Calculated properties

O vacancy with added N near the interface of nitrided SiO2 on the polar faces of 4H-SiC, 0.9 Å into the amorphous SiO2 from interface 1, the Si face, (0001), of 4H-SiC against nitrided SiO2
functional: HSE06
remark: one site in one model; its rebonding leaves an atom further out short of a bond; this method missed its lab check
(+1/0) charge transition level above the VBM of 4H-SiC: 0.04 eV